First-principles data

- Cu(111) surface carrying 13.7 adsorbed chlorine atoms per nm², with no termination before adsorption, removal of one surface atom as CuCl2(g), in-plane supercell area: 0.66 nm2: rev-vdW-DF2//r²SCAN+rVV10 (remark: not checked against measurements; a rebuilt layer, which a real surface needn't reach; an upper bound) lowest removal energy found among the sites, with any ligands supplied by the surface 1.59 eV
- hydroxylated monoclinic HfO2(001), with 7.6 bridging OH per nm², after adsorbing 5.7 HF per nm², removal of one surface atom as H2O(g), 1.05 nm² cell: r²SCAN+rVV10 (remark: not checked against measurements; a rebuilt layer, which a real surface needn't reach; an upper bound) lowest removal energy found among the sites, with any ligands supplied by the surface 1.12 eV